Calculated properties

* parallel bilayer of CdI2-type ZnCl2 sliding from AbC AbC to AbC BcA stacking, stacking written from the bottom layer up, anion sites capitalized: r2SCAN+rVV10 (remark: not checked against measurements; rough, as the fitted sliding curve is poor; the shear stress is rough) peak interlayer shear stress (out of AbC BcA stacking) 232 MPa